DFT results

Formula & Symmetry & System & Theory & Result \\
\hline
2H-SiC & P63mc & C vacancy, in the growth that favours it most & r2SCAN with HSE06 band edges & formation energy ΔE$_f$ with the Fermi level at the center of the bandgap 4.16 eV \\
Ag4 In4 Sr3 & Immm & (100) slab, Ag4 In4 Sr3-terminated, with Ag4 In4 Sr3 beneath & r²SCAN & shift of the outer Ag atoms toward the vacuum, relative to the slab midplane -0.11 Å; shift of the outer In atoms toward the vacuum, relative to the slab midplane 0.06 Å \\
Au11 Mn3 & C2/m & (20-1) slab, terminated by half a plane of Au, with Au, Au, Au and Mn beneath & r²SCAN & E$_{vac}$ − E$_F$ 4.68 eV \\
BiSb3Te6 & Cm & Te on Sb's site, site 2a at 0.5 0 0.5 & r2SCAN+rVV10 with HSE06 band edges & number of unpaired electrons in the +1 charge state 0.00; number of unpaired electrons in the 0 charge state 1; number of unpaired electrons in the -1 charge state 0.00 \\